Computed values

We ran transition-state theory on ωB97M-V//r2SCAN+rVV10 on the reaction [C6H5N]H* + ZrCp(NMe2)3 → [C6H5N]Zr(C5H5)(NMe2)2* + HNMe2 (ZrCp(NMe2)3 = (cyclopentadienyl)tris(dimethylamido)zirconium) at a full inhibitor layer of aniline (bound by aniline + OH* → C6H6N* + H2O; 4.2 per nm²) on amorphous HfO2 with 6.7 OH per nm² (1.19 nm² cell, gas at 10 Pa) (remark: not checked against measurements; from a constrained structure, not a true saddle; one patch of a glass that a learned potential made; the final products' energy is unknown; with estimated vibrations) and found that its log10 of the net rate per site in s⁻¹, ignoring competing reactions (150 °C) is -35.1, its log10 of the net rate per site in s⁻¹, ignoring competing reactions (250 °C) is -29.4 and its log10 of the net rate per site in s⁻¹, ignoring competing reactions (350 °C) is -25.6. When the reaction Ta(NtBu)(NMe2)3 → C10H26N4Ta* + H* (by C-H scission; Ta(NtBu)(NMe2)3 = (tert-butylimido)tris(dimethylamido)tantalum) at a full inhibitor layer of butanethiol (bound by BuSH → C4H9S* + ½ H2; 6.1 per nm²), less one molecule per cell, on Cu (111), bare (1.48 nm² slab cell, gas phase at 10 Pa) is calculated with transition-state theory on optB88-vdW//r2SCAN+rVV10 (remark: not checked against measurements; a product has no bond to the surface, and might desorb; a surface atom is drawn up, over an unknown barrier; an unconfirmed saddle; assumes that the H is carried off; its electronic state is in doubt; with estimated vibrations), the log10 of the net rate per site in s⁻¹, ignoring competing reactions (150 °C) is -23.9, the log10 of the net rate per site in s⁻¹, ignoring competing reactions (250 °C) is -20.3 and the log10 of the net rate per site in s⁻¹, ignoring competing reactions (350 °C) is -17.8. When the reaction O-H* + Ru(EtCp)2 → O-Ru(EtCp)* + EtCpH (Ru(EtCp)2 = bis(ethylcyclopentadienyl)ruthenium) at a full inhibitor layer of 2,2,6,6-tetramethyl-3,5-heptanedione (enol) (bound by Hthd + OH* → C11H19O2* + H2O; 1.4 per nm²), less one molecule per cell, on amorphous SiO2 with 4.1 OH per nm² (1.45 nm² cell, gas at 10 Pa) is calculated with transition-state theory on HSE06-D3(BJ)//r2SCAN+rVV10 (remark: not checked against measurements; one patch of a glass that a learned potential made; the product can fall back, so it assumes a further step that takes 1 s; the slab has a lower form; with estimated vibrations), the log10 of the net rate per site in s⁻¹, ignoring competing reactions (250 °C) is -12.8 and the log10 of the net rate per site in s⁻¹, ignoring competing reactions (350 °C) is -10.3. When the reaction HfI4 → HfI3* + I* at a full inhibitor layer of aniline (bound by aniline → C6H6N* + ½ H2; 2.7 per nm²), less one molecule per cell, on bare W(110) (1.48 nm² cell, gas at 10 Pa) is calculated with transition-state theory on optB88-vdW//r2SCAN+rVV10 (remark: not checked against measurements; other bonds change too; with estimated vibrations), the log10 of the net rate per site in s⁻¹, ignoring competing reactions (150 °C) is 3.9, the log10 of the net rate per site in s⁻¹, ignoring competing reactions (250 °C) is 3.9 and the log10 of the net rate per site in s⁻¹, ignoring competing reactions (350 °C) is 3.9. We ran transition-state theory on r2SCAN+rVV10 on the reaction N-H* + Ru(tmm)(CO)3 → N-Ru(CO)3(tmm·H)* (Ru(tmm)(CO)3 = tricarbonyl(trimethylenemethane)ruthenium) on Si(100)-(2×1), with one NH2 and one H on each dimer, and every NH2 on the same side of the row (1.18 nm² cell, gas at 10 Pa) (remark: this method missed its lab check on sticking probabilities; the product can fall back, so it assumes a further step that takes 1 s; the saddle may be that of another motion; with estimated vibrations) and found that its log10 of the net rate per site in s⁻¹, ignoring competing reactions (150 °C) is -14.5, its log10 of the net rate per site in s⁻¹, ignoring competing reactions (250 °C) is -14.5, its log10 of the net rate per site in s⁻¹, ignoring competing reactions (350 °C) is -14.5 and its log10 of the net rate per site in s⁻¹, ignoring competing reactions (450 °C) is -14.4. When the reaction [C4H9S]* + MoCl5 → Cl* + [C4H9S]MoCl4 at a full inhibitor layer of butanethiol (bound by BuSH → C4H9S* + H*; 4.4 per nm²) on bare NiSi(010), in the setting Pnma, whose b is the shortest axis (1.13 nm² cell, gas at 10 Pa) is calculated with transition-state theory on optB88-vdW//r2SCAN+rVV10 (remark: not checked against measurements; each molecule is taken to wait as the bound ion; from a constrained structure, not a true saddle; other bonds change too; the adsorbed precursor is ionized, so this holds only at about one per cell; the products lie above the transition state; the slab has a lower form; with estimated vibrations), the log10 of the net rate per site in s⁻¹, ignoring competing reactions (250 °C) is -1.0, the log10 of the net rate per site in s⁻¹, ignoring competing reactions (400 °C) is 0.2 and the log10 of the net rate per site in s⁻¹, ignoring competing reactions (550 °C) is 0.1. When the reaction Co(C5H5)* + H2 → CoH* + CpH on amorphous Si3N4 with 4.3 NH2 and 4.3 NH per nm², carrying the product of N-H* + CoCp2 → N-Co(C5H5)* + CpH (1.16 nm² cell, gas at 10 Pa) is calculated with transition-state theory on optB88-vdW//r2SCAN+rVV10 (remark: not checked against measurements; a bond of the adsorbed molecule is much longer than in the gas; includes a rearrangement of the surface; its edge-sharing tetrahedra may be unusually reactive; one patch of a glass that a learned potential made; the precursor's own reaction is doubtful; the reference surface relaxed to a lower form; the slab has a lower form), the log10 of the net rate per site in s⁻¹, ignoring competing reactions (150 °C) is -11.2, the log10 of the net rate per site in s⁻¹, ignoring competing reactions (250 °C) is -7.7, the log10 of the net rate per site in s⁻¹, ignoring competing reactions (350 °C) is -5.3 and the log10 of the net rate per site in s⁻¹, ignoring competing reactions (450 °C) is -3.7. When the reaction [C6H6N]* + Ru(tmm)(CO)3 → [C6H6N]Ru(tmm)(CO)2* + CO (Ru(tmm)(CO)3 = tricarbonyl(trimethylenemethane)ruthenium) at a full inhibitor layer of aniline (bound by aniline + OH* → C6H6N* + H2O; 2.7 per nm²), less one molecule per cell, on native oxide of molybdenum, modeled as amorphous MoO₃ with 4.1 OH per nm² (1.46 nm² slab cell, gas phase at 10 Pa) is calculated with transition-state theory on r2SCAN+rVV10 (remark: not checked against measurements; a structure isn't fully relaxed; from a constrained structure, not a true saddle; one patch of a glass that a learned potential made; with estimated vibrations), the log10 of the net rate per site in s⁻¹, ignoring competing reactions (150 °C) is -14.9, the log10 of the net rate per site in s⁻¹, ignoring competing reactions (250 °C) is -12.2 and the log10 of the net rate per site in s⁻¹, ignoring competing reactions (350 °C) is -10.3. We ran transition-state theory on optB88-vdW//r2SCAN+rVV10 on the reaction MoCl5 → MoCl4* + Cl* at a full inhibitor layer of (dimethylamino)dimethyl(3,3,3-trifluoropropyl)silane (bound by SiMe2(C2H4CF3)(NMe2) → SiC7H15NF3* + ½ H2; 2.0 per nm²) on Mo (110), bare (1.54 nm² slab cell, gas phase at 10 Pa) (remark: not checked against measurements; from a constrained structure, not a true saddle; other bonds change too; the adsorbed precursor is ionized, so this holds only at about one per cell; the top may be a constrained point on the way into the layer; with estimated vibrations) and found that its log10 of the net rate per site in s⁻¹, ignoring competing reactions (250 °C) is 2.1, its log10 of the net rate per site in s⁻¹, ignoring competing reactions (400 °C) is 3.9 and its log10 of the net rate per site in s⁻¹, ignoring competing reactions (550 °C) is 3.9. We ran transition-state theory on optB88-vdW//r2SCAN+rVV10 on the reaction MoCl5 → MoCl4* + Cl* (opening one of the surface's Si-Ge bonds) on Si₀.₅Ge₀.₅(100) with OH on the Si end and H on the Ge end of each dimer, placed on alternate sides of the row (1.22 nm² slab cell, gas phase at 10 Pa) (remark: r2SCAN+rVV10 missed its lab check on sticking probabilities; one random arrangement of the alloy; the product can fall back, so it assumes a further step that takes 1 s; with estimated vibrations) and found that its log10 of the net rate per site in s⁻¹, ignoring competing reactions (150 °C) is -0.4, its log10 of the net rate per site in s⁻¹, ignoring competing reactions (250 °C) is 2.0, its log10 of the net rate per site in s⁻¹, ignoring competing reactions (350 °C) is 2.1 and its log10 of the net rate per site in s⁻¹, ignoring competing reactions (450 °C) is 0.0. We ran transition-state theory on rev-vdW-DF2//r2SCAN+rVV10 on the reaction O-H* + Mo(cht)(CO)3 → O-Mo(CO)3(cht·H)* (Mo(cht)(CO)3 = tricarbonyl(cycloheptatriene)molybdenum) on O-terminated TiN(111) with 1 ML O on the sites of the next N layer and H on 1/3 of the O atoms (0.93 nm² slab cell, gas phase at 10 Pa) (remark: this method missed its lab check on sticking probabilities; a higher saddle may lie on the way; a lower path may exist; a structure isn't fully relaxed; crowded by its periodic images; the product can fall back, so it assumes a further step that takes 1 s) and found that its log10 of the net rate per site in s⁻¹, ignoring competing reactions (150 °C) is -10.9, its log10 of the net rate per site in s⁻¹, ignoring competing reactions (250 °C) is -11.6, its log10 of the net rate per site in s⁻¹, ignoring competing reactions (350 °C) is -12.0 and its log10 of the net rate per site in s⁻¹, ignoring competing reactions (450 °C) is -12.3. We ran transition-state theory on rev-vdW-DF2//r2SCAN+rVV10 on the reaction MoCl5 → MoCl4* + Cl* at a full inhibitor layer of octylphosphonic acid (bound by OctPO3H2 → OctPO3H2*; 4.5 per nm²) on a-Al₂O₃ (7.2 OH/nm²) (1.11 nm² slab cell, gas phase at 10 Pa) (remark: not checked against measurements; from a constrained structure, not a true saddle; one patch of a glass that a learned potential made; the final products' energy is unknown; the reference layer relaxed to a lower form; the slab has a lower form; with estimated vibrations) and found that its log10 of the net rate per site in s⁻¹, ignoring competing reactions (250 °C) is -48.1, its log10 of the net rate per site in s⁻¹, ignoring competing reactions (400 °C) is -37.9 and its log10 of the net rate per site in s⁻¹, ignoring competing reactions (550 °C) is -31.4. When the reaction Si(OH)(OtBu)3 → C12H27O4Si* + H* (by O-H scission; Si(OH)(OtBu)3 = tris(tert-butoxy)(hydroxy)silane) at a full inhibitor layer of aniline (bound by aniline → C6H6N* + ½ H2; 1.9 per nm²) on bare Ru(0001) (1.57 nm² cell, gas at 10 Pa) is calculated with transition-state theory on rev-vdW-DF2//r2SCAN+rVV10 (remark: not checked against measurements; assumes that the H is carried off; with estimated vibrations), the log10 of the net rate per site in s⁻¹, ignoring competing reactions (150 °C) is 4.2, the log10 of the net rate per site in s⁻¹, ignoring competing reactions (250 °C) is 3.7 and the log10 of the net rate per site in s⁻¹, ignoring competing reactions (350 °C) is 2.9. We ran transition-state theory on r2SCAN+rVV10 on the reaction Hf(NMe2)4 → C8H23HfN4* + H* (by C-H scission; Hf(NMe2)4 = tetrakis(dimethylamido)hafnium) at a full inhibitor layer of butanal (bound by butanal → C4H7O* + H*; 3.8 per nm²), less one molecule per cell, on clean C54-TiSi₂(001) (1.57 nm² slab cell, gas phase at 10 Pa) (remark: not checked against measurements; a product has no bond to the surface, and might desorb; assumes that the H is carried off; the inhibitors move aside, over an unknown barrier; the slab has a lower form; with estimated vibrations) and found that its log10 of the net rate per site in s⁻¹, ignoring competing reactions (150 °C) is -9.4, its log10 of the net rate per site in s⁻¹, ignoring competing reactions (250 °C) is -9.1 and its log10 of the net rate per site in s⁻¹, ignoring competing reactions (350 °C) is -8.8. When the reaction Ru(cymene)(chd) → C16H21Ru* + H* (by C-H scission, and then H2O leaves to the gas, taking the surface's OH with it; Ru(cymene)(chd) = (1,3-cyclohexadiene)(p-cymene)ruthenium) on wurtzite CoO(0001) with 5.7 bridging OH per nm² (a model of cobalt's native oxide) (1.40 nm² cell, gas at 10 Pa) is calculated with transition-state theory on HSE06-D3(BJ)//r2SCAN+rVV10 (remark: r2SCAN+rVV10 missed its lab check on sticking probabilities; a lower path may exist; an upper limit; with estimated vibrations), the log10 of the net rate per site in s⁻¹, ignoring competing reactions (150 °C) is -6.1, the log10 of the net rate per site in s⁻¹, ignoring competing reactions (250 °C) is -4.7, the log10 of the net rate per site in s⁻¹, ignoring competing reactions (350 °C) is -3.9 and the log10 of the net rate per site in s⁻¹, ignoring competing reactions (450 °C) is -3.6. We ran transition-state theory on r2SCAN+rVV10 on the reaction RuCp2 → Ru(C5H5)* + C5H5* (RuCp2 = bis(cyclopentadienyl)ruthenium) on disordered RuO₂ layer on Ru(0001), with 3.8 OH per nm² (a model of ruthenium's native oxide) (1.57 nm² slab cell, gas phase at 10 Pa) (remark: this method missed its lab check on sticking probabilities; a lower path may exist; a structure isn't fully relaxed; one patch of a glass that a learned potential made; the product can fall back, so it assumes a further step that takes 1 s; the saddle may be that of another motion) and found that its log10 of the net rate per site in s⁻¹, ignoring competing reactions (150 °C) is -5.3, its log10 of the net rate per site in s⁻¹, ignoring competing reactions (250 °C) is -6.5, its log10 of the net rate per site in s⁻¹, ignoring competing reactions (350 °C) is -7.7 and its log10 of the net rate per site in s⁻¹, ignoring competing reactions (450 °C) is -8.5. We ran transition-state theory on r2SCAN+rVV10 on the reaction O-H* + Ru(EtCp)(dmpd) → O-Ru(EtCp)* + Hdmpd (Ru(EtCp)(dmpd) = (2,4-dimethylpentadienyl)(ethylcyclopentadienyl)ruthenium) on amorphous WO₃ with 4.1 OH/nm² (model of the native oxide on W) (1.46 nm² slab cell, gas phase at 10 Pa) (remark: this method missed its lab check on sticking probabilities; a lower path may exist; one patch of a glass that a learned potential made; the saddle may be that of another motion) and found that its log10 of the net rate per site in s⁻¹, ignoring competing reactions (150 °C) is 2.8, its log10 of the net rate per site in s⁻¹, ignoring competing reactions (250 °C) is 3.3, its log10 of the net rate per site in s⁻¹, ignoring competing reactions (350 °C) is 3.5 and its log10 of the net rate per site in s⁻¹, ignoring competing reactions (450 °C) is 3.4.